* an α-In2Se3-type monolayer of Ga2S3, at +4% biaxial strain, uniform polarization reversal at fixed lattice: r²SCAN (remark: not checked against measurements) switching barrier 14.71 meV per 5-atom cell
* W((CH3)3CN)2 adsorbed on W(110): rev-vdW-DF2 net adsorbate charge (Bader partitioning of the electron density) -0.97 e, adsorption-induced work function change at a coverage of one adsorbate per 1.78 nm² -0.95 eV, harmonic ν$_{max}$ of the adsorbate 3013 1/cm
* amorphous Al$_{2}$O$_{3}$ with 7.2 OH/nm², reaction O-H* + Ru(EtCp)2 → O-Ru(EtCp)* + EtCpH (Ru(EtCp)2 = bis(ethylcyclopentadienyl)ruthenium) at a full inhibitor layer of acetic acid (bound by AcOH + OH* → C2H3O2* + H2O; 5.4 per nm²), less one molecule per cell,, 1.11 nm² periodic slab, gas held at 10 Pa: transition-state theory on optB88-vdW//r2SCAN+rVV10 (remark: not checked against measurements; one patch of a glass that a learned potential made; the reference layer relaxed to a lower form; the slab has a lower form; with estimated vibrations) log10 of the desorption rate constant of the gaseous product in s⁻¹ at 250 °C 12.4
* gaseous IrCl, name: iridium monochloride: ωB97X-D3(BJ) Hirshfeld partial charge on iridium 0.17 e, Hirshfeld partial charge on chlorine -0.17 e, unpaired spin population on iridium from Hirshfeld analysis 1.88, unpaired spin population on chlorine from Hirshfeld analysis 0.12
* Co(0001) slab carrying adsorbed Co(cyclo[C(CHCH$_{3}$)CHCHCHCH]): RPBE//rev-vdW-DF2 (remark: the same calculation in rev-vdW-DF2 missed its lab check) ΔE$_{f}$ (vs. Co(s), CH$_{4}$(g), H$_{2}$(g)) 9.41 eV
* amorphous indium zinc oxide with an atomic In:Zn ratio of 5:1, O atom (bonded to 4 In at 2.18 to 2.26 Å), pristine structure from quench run 1: r2SCAN with semicore states (remark: such values missed their lab check; a learned potential made the glass) ¹⁷O quadrupolar coupling constant C_Q 1.54 MHz
* aqueous reaction Si(NH$_{2}$)F$_{2}$-NHSiH$_{3}$ + HF + H$_{3}$O⁺ (Si–N cleavage, silicon nitride cluster model), 1 M pre-complexed etchant, +3 explicit H2O, associative route: LC-ωPBE-D3(BJ)/SMD//B3LYP-D4 (remark: this method missed its lab check) Gibbs free energy of the third intermediate (adduct) relative to the separated reactants at 25 °C -50.0 kJ mol⁻¹, Gibbs energy of the fourth transition state relative to the separated reactants (Si-F forms and 2 H transfers, 25 °C) -25.0 kJ/mol, ΔG of adduct intermediate IM4 with respect to the separate reactants at 25 °C -95.9 kJ mol⁻¹, Gibbs free energy at 25 °C of the fifth transition structure (breaking Si–N bond) referenced to the infinitely separated reactants -49.2 kJ mol⁻¹, free energy of the product complex with respect to the isolated reactants at 25 °C -105.7 kJ mol⁻¹
* the reaction SiH3OC(CF3)(CHC(CF3)(O))* → hfac* + SiH3* on Rh(211), hfac: hexafluoroacetylacetonate: rev-vdW-DF2 (remark: not checked against measurements; a bond is so stretched that an adsorbate may be little more than its pieces) surface reaction energy ΔE, each adsorbate in its own cell -1.61 eV
* splitting of the Si–N linkage of Si(OSiH$_{3}$)$_{3}$-NHSiH$_{3}$ (a molecular model of silicon oxynitride) by the OH⁻ anion in aqueous media, 3 additional explicit water molecules, 1 M etchant, associative mechanism: B3LYP-D4/C-PCM (remark: this method missed its lab check; ωB97M-V's Si-N barriers are far below those from measured etch rates) ΔG at 25 °C from the lower to the upper of the two points defining the ωB97M-V barrier 55.5 kJ mol⁻¹
* clean TiN(100), F atom (bonded to Ti of the surface; one of 4 alike) of reacted SF6 (split into F2S (with no bond to the surface) and 4 × F (on Ti)), adsorbate coverage of 0.86 per nm²: PBEsol ΔSCF on r2SCAN+rVV10 geometries (remark: not checked against measurements; other products may be lower) ΔBE(F 1s) vs. F bonded to S in SF$_{6}$(g) (adsorbate-free surface work function Φ added) -8.17 eV
* Cl–Sb pair (neutral atoms, isolated), lowest-energy electronic solution found, interaction potential in units of the bare nucleus–nucleus Coulomb energy: scalar-relativistic r2SCAN (remark: not checked against measurements) screening function of the repulsive pair potential at 0.25 Å 0.182, screening function of the repulsive pair potential at 0.3 Å 0.146, screening function of the repulsive pair potential at 0.35 Å 0.116, screening function of the repulsive pair potential at 0.4 Å 0.0927, screening function of the repulsive pair potential at 0.45 Å 0.0757, screening function of the repulsive pair potential at 0.5 Å 0.0629
* reaction Ni(EtCp)* → Ni(cyclo[C(CHCH3)CHCHCHCH])* + H* on Ni-terminated δ-Ni2Si(100) (axes b < a < c): harmonic transition-state theory on rev-vdW-DF2 (remark: this method missed its lab check on barriers; the barrier may be too low, as DFT didn't follow the whole path) log10 k$_{fwd}$ (s⁻¹) at 200 °C 11.2, log10 k$_{fwd}$ (s⁻¹) at 300 °C 11.5, log10 k$_{fwd}$ (s⁻¹) at 400 °C 11.7, log10 of the reverse rate coefficient in s⁻¹ per surface site at 300 °C, for unit coverages of the reacting species 8.7